Calculated properties

Calculations on the reaction Al(hfac)* + 2 F* → AlF2(hfac)(g) at the added Al atom (originally bonded to 5 F) on α-AlF3(01-12) + 1 AlF3 (1.92 nm² surface cell) with rev-vdW-DF2//r2SCAN+rVV10 (remark: not checked against measurements; a state may be metastable) yield a desorption energy of the volatile etch product of 2.46 eV.
With HSE06-D3(BJ)//r2SCAN+rVV10, we obtain for the reaction Hf(C2H5)2* + 2 F* → Hf vacancy + HfF2(C2H5)2(g) at a top Hf atom (originally bonded to 5 F and 1 O) on amorphous HfO2 film surface carrying 6.7 fluorine atoms per nm² (1.19 nm² surface cell) (remark: not checked against measurements; a state may be metastable; one patch of a glass that a learned potential made; the surface is metastable, as it has a lower form) a desorption energy of the volatile etch product of 3.85 eV.
With RPBE//r2SCAN+rVV10, we obtain for the reaction Al(acnac)* + 2 F* → Al vacancy + AlF2(acnac)(g) (acnac = 4-iminopent-2-en-2-olate) at a top Al atom (originally bonded to 3 O and 3 F) on fluorinated alpha-Al2O3(0001), 15.3 F/nm² (1.37 nm² surface cell) (remark: not checked against measurements) a desorption energy of the volatile etch product of 0.19 eV.